Formula  System  Method  Remark  Transition level above valence band of amorphous ZrO2 (+1/-1) [eV]
oxygen vacancy near the a-ZrO2/a-Al2O3 interface  a-Al2O3 side of interface 1, d = 0.1 Å  TASK  one site in one model; one charge is only metastable; the defect moves or rebonds away from this site; the same calculation in HSE06 missed its lab check  4.73